Within DFT-r2SCAN, GaInAsSb (space group #156) (under +4.5% shear between [0001] and [1-100]) is found to have a lowest optical phonon frequency at Γ (imaginary shown as negative) of 42.22 cm⁻¹.

Within PET-OMat-S (machine-learned potential), Sn3Hf4 (space group #191) is found to have a lowest optical phonon frequency at Γ (imaginary shown as negative) of 42.72 cm⁻¹.

Within SevenNet-0+D3(BJ) (machine-learned potential), Pb2ZrBa3O9 (space group #164) is found to have a lowest optical phonon frequency at Γ (imaginary shown as negative) of -80.61 cm⁻¹.

Within SevenNet-l3i5 (machine-learned potential), CuCr4VS8 (space group F-43m) (remark: not the ground state) is found to have a lowest optical phonon frequency at Γ (imaginary shown as negative) of 112.2 cm⁻¹.

Within PET-OMAD-S (machine-learned potential), silver selenide (Ag2Se) (space group #225) (+2.4% (001) biaxial strain) is found to have a lowest optical phonon frequency at Γ (imaginary shown as negative) of 63.10 cm⁻¹.

corundum-type rhodium(III) oxide (+0.8% (0001) biaxial strain) was studied in DFT-r2SCAN, where its lowest optical phonon frequency at Γ (imaginary shown as negative) equals 199.8 cm⁻¹.

CoRu (space group #65) was studied in PET-OMat-S (machine-learned potential), where its lowest optical phonon frequency at Γ (imaginary shown as negative) equals -171.2 cm⁻¹.

Within DFT (LDA), Bi2AuAgBa2 (space group #187) (uniaxial strain ε = -1% along [0001]) is found to have a lowest optical phonon frequency at Γ (imaginary shown as negative) of 13.34 cm⁻¹.

Within DFT-r2SCAN, AlTlPAs (space group #25) is found to have a lowest optical phonon frequency at Γ (imaginary shown as negative) of 63.72 cm⁻¹.

Within PET-OMat-S (machine-learned potential), Mg4SSeTe2 (space group #111) is found to have a lowest optical phonon frequency at Γ (imaginary shown as negative) of 56.49 cm⁻¹.

TiZrHf2S8 (space group #10) (uniaxial strain ε = +1.5% along [010]) was studied in PET-OMat-S+D3(BJ) (machine-learned potential), where its lowest optical phonon frequency at Γ (imaginary shown as negative) equals -51.77 cm⁻¹.

Within PET-OMat-S (machine-learned potential), Ga4N (space group Pm-3m) (on the lattice of Ni4N) is found to have a lowest optical phonon frequency at Γ (imaginary shown as negative) of -95.87 cm⁻¹.

zinc-blende boron phosphide (uniaxial strain ε = -3% along [110]) was studied in CHGNet 0.3.0 (machine-learned potential), where its lowest optical phonon frequency at Γ (imaginary shown as negative) equals 530.6 cm⁻¹.

Within PW91, β-molybdenum disilicide is found to have a lowest optical phonon frequency at Γ (imaginary shown as negative) of 194.1 cm⁻¹.

wurtzite boron nitride (under +1.12% shear between [1-100] and [11-20]) was studied in PET-OMAD-S (machine-learned potential), where its lowest optical phonon frequency at Γ (imaginary shown as negative) equals 444.2 cm⁻¹.

Within DFT-r2SCAN, Ga2NP (space group #156) is found to have a lowest optical phonon frequency at Γ (imaginary shown as negative) of 95.96 cm⁻¹.